Calculated properties

The band of the O-H stretch of weakly hydrogen-bonded OH bonded to Si (the lower in wavenumber of 2 such; one mode per cell) at the reacting site before the step O-HfBr3* + NH3 → O-HfBr2(NH2)* + HBr (earlier: HfBr4 binds at O-H and loses Br as HBr) on α-cristobalite SiO2(101) with 4.9 single silanols per nm² (1.6 nm² cell) was studied in rev-vdW-DF2 (remark: such values missed their lab check in r2SCAN+rVV10), where its ω_harm equals 3478 cm⁻¹.

A defect pair of a zirconium vacancy defect and the hydrogen interstitial in zircon-type ZrSiO4 (charge -1, C1 symmetry, local vibrational mode: the 3rd highest of 3, in a phonon gap) was studied in r2SCAN (remark: its lab check passed, but had no case like this; may lie within the host's longitudinal optical band), where its harmonic vibrational wavenumber equals 715 cm⁻¹ and its ω_harm (¹⁶O→¹⁸O at defect O) equals 707 cm⁻¹.

An In atom (neighbours O at 1.99, 2.09, 2.12 and 2.49 Å; H at 1.77 Å; nearest metal Zn at 2.94 Å; 1.77 Å from the defect) at an O vacancy holding one H (charge +1; as H on metal; the missing O was bonded to 2 In and 2 Zn; nearest metals In at 1.8 Å, In at 2.1 Å, Zn at 2.4 Å, Zn at 2.7 Å and Zn at 2.9 Å) in amorphous In-Ga-Zn oxide (In:Ga:Zn = 5:1:6) was studied in HSE06 ΔSCF on r2SCAN geometries (remark: not checked against measurements; a learned potential made the glass; includes a lasting rearrangement of the glass; without the cell's charged background, about 0.2 eV higher per unit of positive charge), where its XPS chemical shift ΔE_b of the In 3d level relative to its mean in the defect-free film equals 0.14 eV.

Within HISS, a defect pair of tungsten incorporated on the hafnium sublattice and a hafnium vacancy defect in monoclinic HfO2 (N↑ − N↓ equivalent to 0 μB at q = 0 and 1 μB at q = -1) (remark: one charge is never the lowest (negative U); from an extrapolated curve; such values missed their lab check) is found to have a lattice relaxation energy in charge state 0, starting from the relaxed structure of charge state -1 of 3.54 eV.